intermediate of the gas-phase ligand exchange Pt(CH3)2(cod) + GeH4 → PtH(CH3)(cod) + GeH3CH3, singlet, whose only reacting bonds are the old Pt-C and the new Pt-H; cod: 1,5-cyclooctadiene by ωB97X-D3(BJ) → Ge-C distance (bond that the reaction forms) 2.97 Å, Ge-C Mayer bond order (bond that the reaction forms) 0.07
β-Si3N4 (0001) surface with NH2 and NH densities of 6.0 and 6.0 nm⁻², respectively, reaction N-H* + VOCl3 → N-VOCl2* + HCl (first ligand exchange), surface supercell of 1.50 nm² by transition-state theory on HSE06-D3(BJ)//r2SCAN+rVV10 (remark: r2SCAN+rVV10 missed its lab check on barriers; the products lie above the transition state) → log10 of the rate constant of crossing the barrier in s⁻¹ (from the adsorbed state, 100 °C) 7.9, log10 of the rate constant of crossing the barrier in s⁻¹ (from the adsorbed state, 200 °C) 8.9, log10 of the rate constant of crossing the barrier in s⁻¹ (from the adsorbed state, 300 °C) 9.6, log10 of the rate constant of crossing the barrier in s⁻¹ (from the adsorbed state, 400 °C) 10.0
MgZnO2 (Pmc21) with Hf on 3.12% of the Mg sites (6.6×10²⁰ cm⁻³), ordered alloy, periodic array of neutral dopants, at the undoped r2SCAN lattice, no spin-orbit coupling by r2SCAN meta-GGA (remark: not checked against measurements) → band velocity relative to the undoped band's (corrected for the array's band folding, at the Fermi surface) 1, spectral weight kept by the unfolded band (at the Fermi surface) 96 %, share of the band on Hf (at the Fermi surface) 1.0 %, share of the band on the replaced atom before doping (at the Fermi surface) 0.3 %
TiN(001)–amorphous Ta2O5–TiN(001) junction with O added at an areal density of 5.2 nm⁻², Ti atom (bonded to 6 N at 1.77 to 2.42 Å; bonded to the added N; 0.3 Å outside the electrode's outer plane) at N on O's site (2.0 Å into the amorphous Ta2O5 from the electrode's outer plane) in a stack by PBEsol ΔSCF on r2SCAN geometries (remark: atoms' shifts narrowly missed their lab check; one small model of the interface) → core-level Ti 2p3/2 binding energy (from the Fermi level, calibrated to one measured line) 455.82 eV, core-level Ti 2p binding-energy shift (relative to the mean line inside the electrode without the defect) 0.32 eV, initial-state part of the Ti 2p shift (relative to the mean line inside the electrode without the defect) -0.25 eV, final-state (screening) part of the Ti 2p shift (relative to the mean line inside the electrode without the defect) 0.57 eV
the reaction TiCp2* → Ti(Cp)* + (Cp)* on N/Ti-terminated TiN(100) by RPBE//rev-vdW-DF2 (remark: the saddle has no imaginary mode on a rigid slab; DFT didn't follow the whole path) → activation barrier from the adsorbed reactant 0.55 eV
V_Al near the interface of coherently strained Al0.5Ga0.5N on GaN(0001), Al0.5Ga0.5N side of interface 2, which is the N-polar (000-1) face of GaN, 6.0 Å in, 4 N nearest neighbours by r2SCAN meta-GGA (remark: one site in one model; one charge is only metastable; the defect moves or rebonds away from this site; not converged with the cell's size; the same calculation in HSE06 missed its lab check) → transition level above valence band of GaN (+4/+3) -0.65 eV, transition level above valence band of GaN (+3/0) -0.08 eV
α-aluminum oxide (space group R-3c), silicon atom occupying an aluminum lattice site, μ_tot(q = -2) = 1 μB, μ_tot(q = -3) = 0 μB by r2SCAN meta-GGA (remark: one charge would lose its carrier to a band) → mass-weighted displacement ΔQ between the charge states (-2/-3) 5.12 amu^½ Å, largest displacement of an atom between the charge states (-2/-3) 0.73 Å
BPSG (Si28B6P4O75 model, Si:B:P = 14:3:2), reaction Si-O + H2S → Si-SH + H-O of one molecule with one Si-O bond, for cleavage of one 1.62 Å bond selected for a low transition-state energy, where the attacked Si has 4 O neighbors and the departing O has 2 Si neighbors, with an Si–O–Si angle of 144° by r2SCAN+rVV10 (remark: this method missed its lab check on reaction energies; the glass is a bond-switching model) → reaction energy (from the free gas and the empty glass, negative if favourable) 0.54 eV
I on tetragonal WSi2(112), Si-terminated and precovered with 6.4 I adatoms/nm², A = 1.24 nm² by rev-vdW-DF2 (remark: this method missed its lab check on clean surfaces; the surface itself rearranges) → adsorption energy (negative if bound) -2.08 eV, change in adsorption energy from the clean surface (positive if weaker) 0.67 eV
gaseous Al(CH2SiMe3)Cl2, name: dichloro(trimethylsilylmethyl)aluminium by binary-encounter-Bethe (BEB) theory on G0W0 levels//ωB97X-D3(BJ) (remark: not checked against measurements) → total electron-impact ionization cross section at 100 eV 24.1 Å², total electron-impact ionization cross section at 200 eV 18.5 Å², total electron-impact ionization cross section at 500 eV 10.5 Å², total electron-impact ionization cross section at 1000 eV 6.29 Å²
interstitial O near the Al2O3/Al0.25Ga0.75N(0001) interface, 5.9 Å into the Al0.25Ga0.75N from interface 1, the Ga face, (0001), of Al0.25Ga0.75N against Al2O3, bonded to 1 Al + 3 Ga at charge +2, bonded to 1 Al + 2 Ga at charge -2 by r2SCAN meta-GGA (remark: one site in one model; shallow levels aren't counted; includes a wider rearrangement of the stack; the defect moves or rebonds away from this site; its depth differs with its charge) → stable charge with the Fermi level at the VBM of Al0.25Ga0.75N 2 e, stable charge with the Fermi level at the CBM of Al0.25Ga0.75N -2 e
reaction Ir(C2H4)(Cp)* → Ir(Cp)* + C2H4* on Ir(100) by harmonic transition-state theory on r2SCAN+rVV10//rev-vdW-DF2 (remark: the same calculation in rev-vdW-DF2 missed its lab check on barriers; an adsorbate's ring lies on the surface, and has nearly left its metal; close to its periodic image, so may depend on the cell's size) → log10 of the forward rate constant in s⁻¹ (200 °C) 3.0, log10 of the forward rate constant in s⁻¹ (300 °C) 4.6, log10 of the forward rate constant in s⁻¹ (400 °C) 5.8
freestanding HfO2 membrane with (100) faces and 6 cation layers, derived from the polar oIII polymorph (Pca2_1), polar c axis, 1×2 surface cell (51 Å²), unpassivated, 1 Be_Hf + 1 V_O per cell, Be in the surface cation layer by one-shot HSE06 on r2SCAN+rVV10 orbitals and geometries (remark: the same calculation in r2SCAN+rVV10 missed its lab check; the doped film is only metastable; the doped film is only metastable with the dopants in the middle; includes a rearrangement of a face with the dopants in the middle) → segregation energy from the film's middle (negative if favorable) -1.758 eV per Be
wurtzite aluminum nitride (space group P6_3mc), oxygen atom occupying a nitrogen lattice site adjacent to an interstitial hydrogen atom, μ_tot(q = +1) = 1 μB, μ_tot(q = 0) = 0 μB by HSE06 hybrid DFT (remark: one charge is never the lowest (negative U)) → mass-weighted displacement ΔQ between the charge states (+1/0) 1.52 amu^½ Å, largest displacement of an atom between the charge states (+1/0) 0.32 Å
clean Cu(100), reaction CoCp(CO)2 → Co(C5H5)(CO)* + CO* (dissociative adsorption), surface supercell of 1.01 nm² by r2SCAN+rVV10 (remark: a structure isn't fully relaxed) → Co-C distance at the transition state (a bond that the reaction breaks) 2.32 Å, lower bound on the transition state's imaginary frequency 206 cm-1
tetragonal (P42/nmc) HfO2 with N on 3.12% of the anion sites and compensating vacancies on 1.56% of the O sites, clamped to the polar phase's (001) plane at -2% biaxial strain, in its own lowest orientation, Hf32O61N2 cell by r2SCAN+rVV10 (remark: not checked against measurements; the tetragonal cell is distorted, and is tetragonal only on average) → mean optical permittivity 4.83
3C-silicon carbide, boron atom occupying a silicon lattice site, μ_tot(q = 0) = 1 μB, μ_tot(q = -1) = 0 μB by HISS (remark: the carrier changes its orbital on the way; such barriers missed their lab check, and real ones can be far lower) → classical capture barrier from the configuration-coordinate curves (electron capture at charge 0) 0.14 eV
InAlP2 (P-4m2) with 1.56% C substitution for P (3.4×10²⁰ cm⁻³), ordered alloy supercell, periodic charge-neutral doping, pristine r2SCAN lattice constants, SOC not included by r2SCAN meta-GGA (remark: the same calculation in HSE06 missed its lab check) → computed change in the band gap (undoped host with as many holes in jellium) 0.014 eV, optical effective mass (undoped host with as many holes in jellium) 0.590 m_e, unscreened plasma energy (undoped host with as many holes in jellium) 0.892 eV
hafnon (hafnium silicate), fluorine atom occupying an oxygen lattice site adjacent to a phosphorus atom occupying a silicon lattice site, charge -1, spin 1/2, about C1 symmetry, nucleus: F with 2 Hf at 2.06 to 2.21 Å and 1 O at 2.36 Å, part of the defect, 2.65 Å from the atom with the most spin by r2SCAN on HSE06 geometries (remark: this charge is never the stable one) → net spin on the atom (in its Voronoi cell) 0.030 electrons
amorphous-phase SrTiO3, reaction Ti-O + H2 → Ti-H + H-O of one molecule with one Ti-O bond, at one 1.79 Å bond of the attacked TiO5 unit, selected for low transition-state energy, the leaving O bound to 1 Ti and 3 Sr at 108°, 119° and 131° from the bond by PBE0-D3(BJ) on r2SCAN+rVV10 geometries (remark: barely checked against measurements; a learned potential made the glass; other bonds change too; probably about 0.2 eV too low, to judge by coupled cluster on molecules; the search is unsure in glasses with a metal; reducing the cations instead may be far more favourable; the attacked bond doesn't fully break) → transition-state energy (relative to the free gas and the empty glass) 0.74 eV
Si0.5Ge0.5 biaxially strained to match the underlying Si(001) substrate, Ge atom (bonded to 1 Si at 2.40 Å and 2 Ge at 2.44 to 2.58 Å; 2.1 Å from the defect's centre; 6.4 Å into the Si0.5Ge0.5 from the interface) at a Si vacancy (charge 0; 4.9 Å into the Si0.5Ge0.5 from the interface) in a stack by PBEsol ΔSCF on HSE06 geometries (remark: atoms' shifts narrowly missed their lab check; one small model of the interface) → core-level Ge 2p binding-energy shift (relative to the mean line inside the Si0.5Ge0.5 without the defect) -0.21 eV, initial-state part of the Ge 2p shift (relative to the mean line inside the Si0.5Ge0.5 without the defect) 0.04 eV, final-state (screening) part of the Ge 2p shift (relative to the mean line inside the Si0.5Ge0.5 without the defect) -0.25 eV
gaseous ScCl2(SH), name: dichloro(sulfanyl)scandium by binary-encounter-Bethe (BEB) theory on G0W0 levels//ωB97X-D3(BJ) (remark: not checked against measurements) → peak total electron-impact ionization cross section 14.6 Å², electron energy at the peak of the ionization cross section 66 eV
precursor complex in the gas-phase ligand metathesis of InH2(CH3) with AlH3 giving InH3 and AlH2(CH3), 2S+1 = 1 by ωB97X-D3(BJ) → Al-C distance (bond that the reaction forms) 4.04 Å, Al-C Mayer bond order (bond that the reaction forms) 0.00
SiH3CH3 adsorbed on Si-terminated CoSi2(111) precovered with 3.4 (EtCp) per nm², 1.49 nm² cell by rev-vdW-DF2 (remark: this method missed its lab check on clean surfaces; the layer has a lower arrangement that the search missed; the clean surface's cell may differ in width) → change in adsorption energy from the clean surface (positive if weaker) -0.04 eV
amorphous-phase CaMgSi2O6, reaction Ca-O + H2 → Ca-H + H-O of one molecule with one Ca-O bond, one representative bond (d = 2.33 Å), attacked Ca with 8 O neighbours, leaving O with 1 Si, 1 Mg and 2 Ca neighbours at 84°, 91°, 140° to the bond by PBE0-D3(BJ) on r2SCAN+rVV10 geometries (remark: a learned potential made the glass) → computed gap of the cell at Γ (before the molecule comes) 6.69 eV, computed gap of the cell at Γ (with the molecule beside it, before it reacts) 6.77 eV, computed gap of the cell at Γ (at the transition state) 6.18 eV, computed gap of the cell at Γ (in the product) 6.18 eV
a-In-Zn-O (cation ratio In:Zn = 1:2), In atom (bonded to 4 O; to 5 O without the defect; 3.50 Å from the defect) at interstitial H (charge +1; as a hydroxyl; nearest metals In at 2.5 Å, In at 2.5 Å, In at 2.6 Å, In at 2.7 Å and In at 3.5 Å) by HSE06 on r2SCAN geometries (remark: such values missed their lab check, which had only other elements; a learned potential made the glass; includes a lasting rearrangement of the glass) → quadrupole coupling C_Q of ¹¹⁵In -330 MHz
the reaction Ti(N(CH3)2)2Cl2* → Ti(N(CH3)2)2Cl* + Cl* on Si-terminated C54-TiSi2(111) precovered with 7.3 CH3 per nm², 1.36 nm² cell by rev-vdW-DF2 (remark: this method missed its lab check on clean surfaces' barriers; the layer has a lower arrangement that the search missed; the surface itself rearranges; counts from the reactant's rearranged layer; the top may be too high, as its layer is in a higher form than the reactant's; may include a further rebuilding of the surface) → energy of the transition state relative to the gas-phase reactant 1.14 eV
α-cristobalite SiO2(101) with 4.9 single silanols per nm², band of the O-H stretch of OH bonded to Hf and Si (one mode per cell) at the reacting site before the step Hf-O-H* + Hf(NMe2)4 → Hf-O-Hf(NMe2)3* + HNMe2 (earlier: HfCl4 binds at O-H and loses Cl as HCl, then H2O replaces the grafted group's Cl with OH, releasing HCl (three times)), 1.6 nm² cell by GGA-PBEsol (remark: not checked against measurements; rough, from few k-points) → infrared intensity (per cell, summed over both in-plane directions) 170 km/mol
diamond-cubic germanium (space group Fd-3m), substitutional tellurium, neutral charge state, defect density 1×10²⁰ cm⁻³ by HSE06 (partly with r2SCAN force constants) + T-matrix and Boltzmann transport (remark: the same calculation in r2SCAN missed its lab check; from a small supercell, whose images affect the defect strongly; the force constants are rough) → reduction of the lattice thermal conductivity at 300 K 40 %, added thermal resistivity at 300 K 10 m K/kW
beta-gallium(III) oxide (space group C2/m), lithium atom occupying a gallium lattice site adjacent to a nitrogen atom occupying an oxygen lattice site, charge +1, at a 3-fold site of O and a 4-fold site of Ga, C1 symmetry, atom: the defect's N, with 1 O, 1 Ga and 1 Li as neighbours by r2SCAN meta-GGA → on-site force constant (stiffest axis, with all other atoms held) 50.9 eV/Å², on-site force constant (middle axis, with all other atoms held) 6.57 eV/Å², on-site force constant (softest axis, with all other atoms held) 3.28 eV/Å²
Al8SbAs7 (space group F-43m), P on As's site, an ordered alloy, on the 24g site with 4 Al neighbours at a mean 2.47 Å, with the pure elements as reservoirs by rev-vdW-DF2 with HSE06 band edges (remark: not checked against measurements) → formation energy with Fermi level in mid gap -0.22 eV, most stable charge with Fermi level in mid gap 0.00 e
clean Co(0001), surface Co atom (bonded to 9 Co, and to Si of the adsorbate; 0.1 Å below the adsorbate-free surface's top heavy atom; one of 3 alike) beside reacted SiBr4 (split into BrSi (on Co) and 3 × Br (on Co)), adsorbed at a surface density of 1.19 × 10¹⁴ per cm² by r2SCAN on r2SCAN+rVV10 geometries (remark: other products may be lower) → Bader charge of Co (ground state) -0.25 e, Bader charge of Co (with the core hole, counting its charge) -0.28 e, local spin moment of Co (ground state) 1.53 μB, local spin moment of Co (with the core hole) 0.32 μB, range of the initial-state Co 2p3/2 shifts over the like atoms (highest less lowest) 0.05 eV